Computed values

compound; space group; method; result
Cs5Au4I; P4/mmm; DFT-r2SCAN; "electric field gradient (EFG) V_zz at iodine nuclei 6.26 ×10²¹ V/m²; η_Q(I) 0.00; I quadrupolar coupling constant C_Q (absolute value) 104 MHz; highest NQR transition frequency for I 31.3 MHz"
PbAlO(AsO4); C2/c; r2SCAN shifted to the HSE06 gap; "refractive index at 589 nm in a direction 26° from the a axis 1.98; refractive index (589 nm, 49° from c) 2.02; refractive index along the b axis at 589 nm 2.04"